Relaxed structures from a DFT study of Cl at the coincidence interface of Cu(111) with Mo(110)

They can include metastable forms and reference structures, such as a clean host or a free molecule. Learned potentials proposed many of the starting structures, and made any amorphous part.

A periodic cell (ClCu119Mo64), relaxed in r2SCAN with the first 36 atoms held:
184
Lattice="0 8.7579 0 -12.641 0 0 0 0.8356 21.565" pbc="T T T"
Mo -6.315 2.21 18.606
Mo -3.156 2.21 18.606
Mo -12.635 2.297 18.583
Mo -9.477 2.297 18.583
Mo -7.895 4.444 18.608
Mo -4.735 4.381 18.596
Mo -1.576 4.444 18.608
Mo -11.056 4.502 18.569
Mo -6.315 6.589 18.606
Mo -3.156 6.589 18.606
Mo -12.635 6.676 18.583
Mo -9.477 6.676 18.583
Mo -7.895 8.823 18.608
Mo -4.735 8.76 18.596
Mo -1.576 8.823 18.608
Mo -11.056 8.881 18.569
Cu -12.337 0.943 20.82
Cu -9.775 0.943 20.82
Cu -4.735 1.408 20.832
Cu -11.056 3.079 20.787
Cu -12.337 5.322 20.82
Cu -9.775 5.322 20.82
Cu -4.735 5.787 20.832
Cu -11.056 7.458 20.787
Cu -7.267 1.236 20.907
Cu -2.204 1.236 20.907
Cu -8.517 3.266 20.888
Cu -0.954 3.266 20.888
Cu -6.01 3.55 20.863
Cu -3.46 3.55 20.863
Cu -7.267 5.615 20.907
Cu -2.204 5.615 20.907
Cu -8.517 7.645 20.888
Cu -0.954 7.645 20.888
Cu -6.01 7.929 20.863
Cu -3.46 7.929 20.863
Cu -12.326 1.742 1.34
Cu -9.786 1.741 1.341
Cu -11.056 3.915 1.321
Cu -12.326 6.122 1.34
Cu -9.786 6.122 1.341
Cu -11.056 8.295 1.324
Cu -7.239 1.844 1.397
Cu -2.233 1.844 1.397
Cu -4.736 1.897 1.384
Cu -8.511 3.977 1.371
Cu -0.961 3.977 1.369
Cu -5.98 4.075 1.393
Cu -3.492 4.075 1.392
Cu -7.239 6.224 1.397
Cu -2.233 6.224 1.396
Cu -4.737 6.277 1.387
Cu -8.51 8.356 1.373
Cu -0.961 8.355 1.371
Cu -5.982 8.452 1.398
Cu -3.49 8.451 1.397
Cu -11.057 1.055 3.392
Cu -8.523 1.082 3.42
Cu -0.949 1.08 3.42
Cu -12.321 3.253 3.396
Cu -9.792 3.253 3.396
Cu -7.249 3.301 3.439
Cu -2.222 3.299 3.44
Cu -11.057 5.431 3.387
Cu -8.523 5.461 3.42
Cu -0.948 5.459 3.42
Cu -12.321 7.629 3.4
Cu -9.792 7.63 3.399
Cu -5.991 1.122 3.465
Cu -3.48 1.122 3.466
Cu -4.735 3.316 3.466
Cu -5.992 5.503 3.465
Cu -3.478 5.502 3.465
Cu -7.257 7.675 3.452
Cu -4.736 7.695 3.472
Cu -2.215 7.673 3.451
Cu -12.313 0.334 5.46
Cu -9.794 0.335 5.46
Cu -7.265 0.376 5.506
Cu -4.732 0.404 5.539
Cu -2.2 0.374 5.504
Cu -11.053 2.525 5.454
Cu -0.945 2.55 5.453
Cu -8.52 2.551 5.453
Cu -5.994 2.59 5.524
Cu -3.47 2.59 5.523
Cu -12.31 4.717 5.464
Cu -9.796 4.718 5.464
Cu -7.263 4.759 5.504
Cu -4.732 4.787 5.531
Cu -2.201 4.758 5.502
Cu -11.053 6.89 5.45
Cu -8.532 6.92 5.481
Cu -0.933 6.919 5.48
Cu -5.998 6.968 5.531
Cu -3.467 6.966 5.531
Cu -12.325 1.779 7.488
Cu -9.779 1.781 7.489
Cu -7.264 1.864 7.543
Cu -2.198 1.859 7.543
Cu -11.053 3.933 7.549
Cu -8.539 3.998 7.521
Cu -0.925 3.993 7.522
Cu -12.302 6.141 7.543
Cu -9.805 6.144 7.54
Cu -11.053 8.315 7.514
Cu -8.551 8.373 7.542
Cu -0.914 8.37 7.542
Cu -4.731 1.922 7.598
Cu -5.997 4.099 7.583
Cu -3.466 4.097 7.583
Cu -7.274 6.239 7.558
Cu -2.19 6.235 7.558
Cu -4.733 6.301 7.601
Cu -6.001 8.474 7.591
Cu -3.463 8.469 7.591
Cu -8.414 1.08 9.574
Cu -1.052 1.067 9.575
Cu -12.39 3.187 9.603
Cu -9.715 3.193 9.6
Cu -7.233 3.381 9.612
Cu -2.234 3.367 9.611
Cu -8.466 5.413 9.605
Cu -1.004 5.399 9.61
Cu -9.726 7.42 9.647
Cu -7.251 7.771 9.619
Cu -2.214 7.76 9.618
Cu -5.971 1.331 9.684
Cu -3.495 1.321 9.68
Cu -4.731 3.574 9.707
Cu -11.052 5.268 9.678
Cu -5.993 5.712 9.678
Cu -3.472 5.707 9.674
Cu -12.383 7.408 9.654
Cu -4.732 7.941 9.712
Cl -11.055 0.791 10.188
Mo -7.874 2.233 11.909
Mo -4.721 2.199 11.949
Mo -1.566 2.235 11.911
Mo -6.301 4.39 11.924
Mo -3.142 4.394 11.922
Mo -12.624 4.46 11.902
Mo -9.457 4.458 11.899
Mo -7.88 6.617 11.902
Mo -4.721 6.564 11.948
Mo -1.561 6.62 11.904
Mo -9.42 8.806 11.946
Mo -6.303 8.769 11.935
Mo -3.141 8.771 11.935
Mo -0.026 8.805 11.948
Mo -11.04 2.362 11.981
Mo -11.042 6.605 11.954
Mo -6.307 2.223 14.145
Mo -3.147 2.225 14.145
Mo -12.628 2.264 14.132
Mo -9.467 2.263 14.133
Mo -7.888 4.434 14.137
Mo -1.567 4.434 14.136
Mo -12.636 6.641 14.144
Mo -9.461 6.639 14.144
Mo -6.305 6.596 14.145
Mo -3.15 6.598 14.146
Mo -11.047 8.839 14.145
Mo -7.875 8.808 14.15
Mo -4.728 8.783 14.147
Mo -4.727 4.401 14.152
Mo -11.048 4.477 14.153
Mo -1.579 8.809 14.151
Mo -4.729 2.215 16.387
Mo -11.049 2.283 16.368
Mo -7.885 2.251 16.385
Mo -1.572 2.253 16.386
Mo -6.31 4.415 16.387
Mo -3.147 4.417 16.386
Mo -12.63 4.46 16.375
Mo -9.469 4.46 16.374
Mo -7.888 6.625 16.384
Mo -4.729 6.596 16.387
Mo -1.571 6.627 16.385
Mo -11.05 6.664 16.374
Mo -12.634 8.843 16.374
Mo -9.465 8.842 16.374
Mo -6.309 8.794 16.385
Mo -3.149 8.795 16.386

A periodic cell (ClCu119Mo64), relaxed in r2SCAN with the first 36 atoms held:
184
Lattice="0 8.7579 0 -12.641 0 0 0 0.8356 21.565" pbc="T T T"
Mo -6.315 2.21 18.606
Mo -3.156 2.21 18.606
Mo -12.635 2.297 18.583
Mo -9.477 2.297 18.583
Mo -7.895 4.444 18.608
Mo -4.735 4.381 18.596
Mo -1.576 4.444 18.608
Mo -11.056 4.502 18.569
Mo -6.315 6.589 18.606
Mo -3.156 6.589 18.606
Mo -12.635 6.676 18.583
Mo -9.477 6.676 18.583
Mo -7.895 8.823 18.608
Mo -4.735 8.76 18.596
Mo -1.576 8.823 18.608
Mo -11.056 8.881 18.569
Cu -12.337 0.943 20.82
Cu -9.775 0.943 20.82
Cu -4.735 1.408 20.832
Cu -11.056 3.079 20.787
Cu -12.337 5.322 20.82
Cu -9.775 5.322 20.82
Cu -4.735 5.787 20.832
Cu -11.056 7.458 20.787
Cu -7.267 1.236 20.907
Cu -2.204 1.236 20.907
Cu -8.517 3.266 20.888
Cu -0.954 3.266 20.888
Cu -6.01 3.55 20.863
Cu -3.46 3.55 20.863
Cu -7.267 5.615 20.907
Cu -2.204 5.615 20.907
Cu -8.517 7.645 20.888
Cu -0.954 7.645 20.888
Cu -6.01 7.929 20.863
Cu -3.46 7.929 20.863
Cu -12.327 1.739 1.34
Cu -9.787 1.739 1.341
Cu -11.057 3.914 1.323
Cu -12.327 6.119 1.34
Cu -9.787 6.119 1.341
Cu -11.057 8.293 1.325
Cu -7.24 1.841 1.399
Cu -2.235 1.841 1.397
Cu -4.738 1.891 1.384
Cu -8.511 3.975 1.373
Cu -0.963 3.975 1.371
Cu -5.984 4.068 1.396
Cu -3.492 4.068 1.395
Cu -7.239 6.22 1.398
Cu -2.236 6.22 1.396
Cu -4.738 6.269 1.384
Cu -8.511 8.353 1.372
Cu -5.983 8.448 1.395
Cu -3.491 8.448 1.395
Cu -0.962 8.353 1.371
Cu -11.059 1.054 3.393
Cu -8.528 1.077 3.422
Cu -0.948 1.076 3.421
Cu -12.323 3.249 3.399
Cu -9.796 3.25 3.399
Cu -7.259 3.289 3.448
Cu -2.218 3.289 3.449
Cu -11.059 5.433 3.393
Cu -8.528 5.46 3.42
Cu -0.949 5.458 3.42
Cu -12.323 7.628 3.401
Cu -9.795 7.629 3.401
Cu -7.258 7.669 3.449
Cu -2.217 7.668 3.449
Cu -5.995 1.113 3.463
Cu -3.481 1.112 3.463
Cu -4.738 3.307 3.465
Cu -5.994 5.492 3.464
Cu -3.482 5.492 3.464
Cu -4.738 7.682 3.46
Cu -12.313 0.338 5.466
Cu -9.802 0.338 5.467
Cu -7.272 0.369 5.507
Cu -4.735 0.374 5.517
Cu -2.198 0.369 5.505
Cu -11.058 2.525 5.461
Cu -8.54 2.537 5.479
Cu -0.932 2.538 5.477
Cu -6.001 2.573 5.517
Cu -3.469 2.572 5.517
Cu -12.313 4.718 5.463
Cu -9.803 4.718 5.463
Cu -7.276 4.75 5.492
Cu -4.735 4.769 5.534
Cu -2.196 4.751 5.491
Cu -11.058 6.904 5.465
Cu -8.538 6.918 5.481
Cu -0.934 6.917 5.481
Cu -6.002 6.952 5.526
Cu -3.469 6.952 5.525
Cu -12.301 1.769 7.538
Cu -9.813 1.77 7.535
Cu -11.058 3.949 7.547
Cu -8.562 4.001 7.525
Cu -0.912 3.998 7.525
Cu -12.301 6.149 7.542
Cu -9.813 6.151 7.539
Cu -8.558 8.373 7.533
Cu -0.913 8.369 7.535
Cu -7.278 1.86 7.555
Cu -4.736 1.867 7.553
Cu -2.194 1.855 7.554
Cu -6.025 4.071 7.558
Cu -3.449 4.068 7.558
Cu -7.284 6.228 7.557
Cu -2.189 6.224 7.558
Cu -4.736 6.265 7.604
Cu -11.057 8.325 7.551
Cu -6.01 8.449 7.581
Cu -3.462 8.447 7.579
Cu -8.548 1.081 9.599
Cu -0.925 1.067 9.604
Cu -6.056 1.263 9.636
Cu -3.413 1.252 9.631
Cu -9.817 3.138 9.648
Cu -7.373 3.379 9.594
Cu -2.099 3.364 9.59
Cu -8.532 5.449 9.599
Cu -0.941 5.434 9.603
Cu -9.79 7.516 9.644
Cu -7.316 7.807 9.623
Cu -2.156 7.792 9.619
Cu -11.056 0.892 9.677
Cu -12.296 3.13 9.655
Cu -11.055 5.285 9.676
Cu -6.059 5.811 9.685
Cu -3.412 5.797 9.681
Cu -12.323 7.506 9.651
Cu -4.733 7.945 9.704
Cl -4.729 3.667 10.187
Mo -7.889 2.239 11.91
Mo -1.554 2.246 11.915
Mo -11.041 2.285 11.925
Mo -12.621 4.471 11.916
Mo -9.463 4.466 11.914
Mo -7.893 6.613 11.902
Mo -1.554 6.619 11.903
Mo -11.043 6.675 11.922
Mo -12.621 8.849 11.909
Mo -9.463 8.844 11.906
Mo -6.308 8.771 11.923
Mo -3.137 8.775 11.922
Mo -4.723 2.122 11.997
Mo -6.346 4.426 11.961
Mo -3.099 4.428 11.963
Mo -4.724 6.627 11.973
Mo -6.307 2.222 14.145
Mo -3.148 2.223 14.147
Mo -12.628 2.265 14.132
Mo -9.468 2.265 14.133
Mo -7.897 4.438 14.148
Mo -1.557 4.44 14.149
Mo -11.048 4.465 14.129
Mo -12.626 6.65 14.132
Mo -9.47 6.647 14.133
Mo -11.047 8.845 14.133
Mo -7.888 8.811 14.138
Mo -1.567 8.812 14.137
Mo -4.727 4.405 14.159
Mo -6.314 6.603 14.156
Mo -3.14 6.605 14.156
Mo -4.727 8.769 14.17
Mo -7.893 2.247 16.385
Mo -4.728 2.216 16.387
Mo -1.565 2.248 16.387
Mo -11.049 2.283 16.368
Mo -6.313 4.414 16.387
Mo -3.145 4.415 16.388
Mo -12.629 4.463 16.372
Mo -9.468 4.462 16.373
Mo -7.889 6.63 16.384
Mo -4.729 6.591 16.392
Mo -1.57 6.632 16.385
Mo -11.049 6.661 16.367
Mo -12.631 8.842 16.372
Mo -9.468 8.841 16.372
Mo -6.309 8.796 16.388
Mo -3.148 8.795 16.388

A periodic cell (ClCu119Mo64), relaxed in r2SCAN with the first 36 atoms held:
184
Lattice="0 8.7579 0 -12.641 0 0 0 0.8356 21.565" pbc="T T T"
Mo -6.315 2.21 18.606
Mo -3.156 2.21 18.606
Mo -12.635 2.297 18.583
Mo -9.477 2.297 18.583
Mo -7.895 4.444 18.608
Mo -4.735 4.381 18.596
Mo -1.576 4.444 18.608
Mo -11.056 4.502 18.569
Mo -6.315 6.589 18.606
Mo -3.156 6.589 18.606
Mo -12.635 6.676 18.583
Mo -9.477 6.676 18.583
Mo -7.895 8.823 18.608
Mo -4.735 8.76 18.596
Mo -1.576 8.823 18.608
Mo -11.056 8.881 18.569
Cu -12.337 0.943 20.82
Cu -9.775 0.943 20.82
Cu -4.735 1.408 20.832
Cu -11.056 3.079 20.787
Cu -12.337 5.322 20.82
Cu -9.775 5.322 20.82
Cu -4.735 5.787 20.832
Cu -11.056 7.458 20.787
Cu -7.267 1.236 20.907
Cu -2.204 1.236 20.907
Cu -8.517 3.266 20.888
Cu -0.954 3.266 20.888
Cu -6.01 3.55 20.863
Cu -3.46 3.55 20.863
Cu -7.267 5.615 20.907
Cu -2.204 5.615 20.907
Cu -8.517 7.645 20.888
Cu -0.954 7.645 20.888
Cu -6.01 7.929 20.863
Cu -3.46 7.929 20.863
Cu -12.327 1.74 1.339
Cu -9.786 1.742 1.341
Cu -11.055 3.916 1.324
Cu -12.326 6.119 1.338
Cu -9.785 6.12 1.343
Cu -11.056 8.294 1.323
Cu -7.239 1.844 1.4
Cu -2.235 1.841 1.395
Cu -4.738 1.893 1.386
Cu -8.51 3.978 1.374
Cu -0.963 3.974 1.369
Cu -5.983 4.071 1.396
Cu -3.492 4.068 1.393
Cu -7.239 6.223 1.398
Cu -2.234 6.221 1.395
Cu -4.737 6.273 1.385
Cu -8.511 8.356 1.374
Cu -5.984 8.45 1.398
Cu -3.492 8.448 1.394
Cu -0.962 8.354 1.37
Cu -11.056 1.055 3.39
Cu -8.525 1.084 3.424
Cu -0.949 1.077 3.418
Cu -12.319 3.251 3.393
Cu -9.791 3.254 3.4
Cu -7.258 3.297 3.45
Cu -2.218 3.29 3.446
Cu -11.056 5.435 3.392
Cu -8.524 5.463 3.425
Cu -0.948 5.456 3.418
Cu -12.32 7.627 3.396
Cu -9.793 7.633 3.402
Cu -2.216 7.668 3.446
Cu -5.995 1.118 3.467
Cu -3.481 1.116 3.462
Cu -4.737 3.31 3.469
Cu -5.994 5.498 3.465
Cu -3.481 5.491 3.456
Cu -7.259 7.672 3.452
Cu -4.737 7.689 3.468
Cu -12.308 0.335 5.458
Cu -9.798 0.342 5.466
Cu -7.27 0.374 5.511
Cu -4.734 0.395 5.528
Cu -2.2 0.366 5.491
Cu -11.051 2.527 5.458
Cu -8.534 2.547 5.481
Cu -0.924 2.542 5.458
Cu -6.005 2.583 5.519
Cu -3.469 2.577 5.526
Cu -12.309 4.716 5.462
Cu -9.798 4.722 5.468
Cu -2.2 4.747 5.498
Cu -7.267 4.756 5.51
Cu -4.736 4.775 5.534
Cu -11.055 6.905 5.463
Cu -8.537 6.924 5.486
Cu -3.469 6.938 5.508
Cu -0.929 6.915 5.474
Cu -6.002 6.962 5.533
Cu -12.29 1.776 7.52
Cu -9.804 1.775 7.537
Cu -2.166 1.839 7.516
Cu -11.052 3.949 7.549
Cu -8.554 4.004 7.537
Cu -0.914 3.987 7.525
Cu -12.297 6.146 7.535
Cu -9.808 6.153 7.541
Cu -2.187 6.217 7.544
Cu -11.052 8.327 7.547
Cu -8.552 8.379 7.539
Cu -3.459 8.423 7.539
Cu -0.919 8.367 7.523
Cu -7.285 1.868 7.558
Cu -4.746 1.9 7.58
Cu -6.008 4.085 7.589
Cu -3.47 4.068 7.585
Cu -7.284 6.242 7.561
Cu -4.74 6.28 7.603
Cu -5.998 8.481 7.593
Cu -0.815 1.014 9.564
Cu -8.544 1.08 9.608
Cu -12.318 3.127 9.647
Cu -9.781 3.148 9.64
Cu -7.285 3.422 9.623
Cu -2.161 3.453 9.597
Cu -0.913 5.434 9.601
Cu -8.528 5.454 9.601
Cu -9.769 7.513 9.646
Cu -2.139 7.7 9.579
Cu -7.279 7.816 9.623
Cu -11.006 0.896 9.68
Cu -6.09 1.347 9.678
Cu -4.793 3.685 9.72
Cu -11.045 5.278 9.675
Cu -3.45 5.711 9.674
Cu -6.053 5.754 9.694
Cu -12.3 7.502 9.651
Cu -4.757 7.901 9.668
Cl -3.344 1.43 10.133
Mo -7.883 2.238 11.916
Mo -11.035 2.295 11.918
Mo -1.515 2.271 11.932
Mo -6.311 4.392 11.928
Mo -12.612 4.469 11.906
Mo -9.458 4.469 11.91
Mo -7.882 6.619 11.902
Mo -4.724 6.572 11.938
Mo -1.55 6.624 11.899
Mo -11.034 6.671 11.918
Mo -9.458 8.838 11.914
Mo -6.305 8.77 11.939
Mo -12.608 8.853 11.916
Mo -4.753 2.232 11.991
Mo -3.131 4.446 11.951
Mo -3.146 8.709 11.991
Mo -12.625 2.271 14.131
Mo -9.467 2.266 14.13
Mo -7.89 4.438 14.14
Mo -1.563 4.439 14.145
Mo -11.045 4.468 14.13
Mo -12.628 6.645 14.133
Mo -9.465 6.645 14.135
Mo -6.308 6.601 14.148
Mo -11.047 8.844 14.13
Mo -7.888 8.812 14.14
Mo -1.568 8.811 14.138
Mo -6.32 2.23 14.16
Mo -3.147 2.227 14.156
Mo -4.732 4.407 14.161
Mo -3.145 6.589 14.165
Mo -4.724 8.783 14.152
Mo -7.889 2.249 16.383
Mo -4.731 2.215 16.39
Mo -1.566 2.25 16.381
Mo -11.047 2.284 16.367
Mo -6.309 4.418 16.389
Mo -3.148 4.413 16.392
Mo -12.632 4.464 16.373
Mo -9.468 4.462 16.372
Mo -7.889 6.629 16.382
Mo -4.727 6.597 16.39
Mo -1.569 6.629 16.384
Mo -11.049 6.662 16.367
Mo -12.626 8.842 16.376
Mo -9.467 8.841 16.373
Mo -6.314 8.792 16.391
Mo -3.146 8.795 16.387

A periodic cell (ClCu119Mo64), relaxed in r2SCAN with the first 36 atoms held:
184
Lattice="0 8.7579 0 -12.641 0 0 0 0.8356 21.565" pbc="T T T"
Mo -6.315 2.21 18.606
Mo -3.156 2.21 18.606
Mo -12.635 2.297 18.583
Mo -9.477 2.297 18.583
Mo -7.895 4.444 18.608
Mo -4.735 4.381 18.596
Mo -1.576 4.444 18.608
Mo -11.056 4.502 18.569
Mo -6.315 6.589 18.606
Mo -3.156 6.589 18.606
Mo -12.635 6.676 18.583
Mo -9.477 6.676 18.583
Mo -7.895 8.823 18.608
Mo -4.735 8.76 18.596
Mo -1.576 8.823 18.608
Mo -11.056 8.881 18.569
Cu -12.337 0.943 20.82
Cu -9.775 0.943 20.82
Cu -4.735 1.408 20.832
Cu -11.056 3.079 20.787
Cu -12.337 5.322 20.82
Cu -9.775 5.322 20.82
Cu -4.735 5.787 20.832
Cu -11.056 7.458 20.787
Cu -7.267 1.236 20.907
Cu -2.204 1.236 20.907
Cu -8.517 3.266 20.888
Cu -0.954 3.266 20.888
Cu -6.01 3.55 20.863
Cu -3.46 3.55 20.863
Cu -7.267 5.615 20.907
Cu -2.204 5.615 20.907
Cu -8.517 7.645 20.888
Cu -0.954 7.645 20.888
Cu -6.01 7.929 20.863
Cu -3.46 7.929 20.863
Cu -12.325 1.74 1.339
Cu -9.785 1.742 1.342
Cu -11.055 3.915 1.324
Cu -12.325 6.118 1.337
Cu -9.786 6.12 1.341
Cu -11.056 8.295 1.324
Cu -7.239 1.844 1.4
Cu -2.234 1.841 1.395
Cu -4.737 1.894 1.386
Cu -8.51 3.977 1.374
Cu -0.96 3.975 1.369
Cu -5.983 4.073 1.395
Cu -3.49 4.071 1.394
Cu -7.237 6.225 1.396
Cu -2.232 6.221 1.393
Cu -4.738 6.276 1.382
Cu -8.51 8.357 1.373
Cu -3.49 8.45 1.394
Cu -0.961 8.355 1.37
Cu -5.983 8.452 1.398
Cu -11.054 1.053 3.393
Cu -8.524 1.083 3.426
Cu -0.947 1.078 3.419
Cu -12.319 3.249 3.398
Cu -9.79 3.252 3.401
Cu -2.216 3.291 3.443
Cu -11.055 5.434 3.392
Cu -8.518 5.466 3.416
Cu -0.947 5.458 3.417
Cu -12.319 7.625 3.392
Cu -9.79 7.631 3.399
Cu -2.215 7.669 3.445
Cu -5.993 1.12 3.469
Cu -3.479 1.117 3.463
Cu -7.255 3.296 3.452
Cu -4.738 3.313 3.465
Cu -5.995 5.5 3.463
Cu -3.485 5.501 3.453
Cu -7.257 7.677 3.452
Cu -4.736 7.692 3.468
Cu -12.306 0.322 5.448
Cu -9.783 4.721 5.448
Cu -9.792 0.336 5.472
Cu -7.266 0.378 5.512
Cu -4.73 0.401 5.537
Cu -2.199 0.37 5.499
Cu -11.047 2.518 5.46
Cu -8.531 2.54 5.486
Cu -0.932 2.536 5.468
Cu -5.996 2.583 5.531
Cu -3.47 2.581 5.518
Cu -12.305 4.715 5.457
Cu -7.267 4.755 5.509
Cu -4.739 4.785 5.524
Cu -2.212 4.76 5.472
Cu -11.049 6.901 5.464
Cu -8.531 6.923 5.483
Cu -0.928 6.916 5.475
Cu -5.999 6.966 5.526
Cu -3.468 6.963 5.524
Cu -12.293 1.754 7.496
Cu -2.185 1.858 7.546
Cu -11.03 3.946 7.51
Cu -8.542 3.986 7.539
Cu -0.94 4.01 7.478
Cu -12.292 6.132 7.54
Cu -9.794 6.144 7.535
Cu -2.193 6.233 7.542
Cu -8.538 8.367 7.543
Cu -0.911 8.361 7.525
Cu -9.802 1.762 7.557
Cu -7.269 1.855 7.563
Cu -4.725 1.914 7.603
Cu -6.002 4.091 7.583
Cu -3.48 4.099 7.552
Cu -7.272 6.234 7.56
Cu -4.735 6.301 7.598
Cu -11.046 8.318 7.553
Cu -5.996 8.472 7.586
Cu -3.458 8.469 7.585
Cu -8.469 1.035 9.61
Cu -0.957 0.976 9.568
Cu -7.215 3.378 9.623
Cu -2.31 3.44 9.558
Cu -10.989 5.315 9.634
Cu -8.475 5.399 9.605
Cu -0.992 5.504 9.572
Cu -12.309 7.502 9.648
Cu -7.226 7.762 9.614
Cu -2.218 7.766 9.615
Cu -10.966 0.796 9.688
Cu -5.977 1.32 9.677
Cu -3.439 1.336 9.684
Cu -9.672 3.116 9.652
Cu -4.752 3.573 9.71
Cu -5.991 5.708 9.676
Cu -3.472 5.715 9.676
Cu -9.701 7.471 9.663
Cu -4.718 7.953 9.708
Cl -12.478 3.021 10.153
Mo -7.886 2.241 11.914
Mo -4.726 2.187 11.946
Mo -1.603 2.204 11.921
Mo -6.302 4.4 11.935
Mo -3.152 4.386 11.93
Mo -9.454 4.466 11.919
Mo -7.883 6.617 11.898
Mo -4.731 6.57 11.94
Mo -1.569 6.613 11.898
Mo -11.038 6.665 11.911
Mo -12.632 8.787 11.937
Mo -9.46 8.848 11.909
Mo -6.307 8.768 11.931
Mo -3.146 8.769 11.928
Mo -11.011 2.252 11.971
Mo -12.613 4.541 11.986
Mo -6.308 2.224 14.142
Mo -3.152 2.22 14.148
Mo -12.628 2.261 14.145
Mo -7.886 4.437 14.139
Mo -4.727 4.404 14.149
Mo -1.567 4.432 14.135
Mo -11.048 4.464 14.137
Mo -9.468 6.647 14.133
Mo -6.309 6.601 14.148
Mo -3.147 6.601 14.147
Mo -11.043 8.839 14.144
Mo -7.884 8.809 14.138
Mo -1.573 8.81 14.145
Mo -9.453 2.262 14.151
Mo -12.631 6.66 14.155
Mo -4.73 8.779 14.15
Mo -4.73 2.216 16.386
Mo -11.046 2.284 16.371
Mo -7.887 2.25 16.381
Mo -1.572 2.252 16.382
Mo -6.308 4.415 16.386
Mo -3.151 4.417 16.39
Mo -12.63 4.464 16.373
Mo -9.464 4.465 16.378
Mo -7.888 6.629 16.383
Mo -4.728 6.596 16.386
Mo -1.568 6.628 16.384
Mo -11.051 6.66 16.37
Mo -12.631 8.845 16.379
Mo -9.467 8.838 16.376
Mo -6.309 8.796 16.386
Mo -3.149 8.795 16.388
